Calculations on ordered Sr<sub>0.5</sub>Ba<sub>0.5</sub>O<sub>2</sub> [C2/m] with AFQMC yield an atomization energy per atom of 4.527 eV atom⁻¹.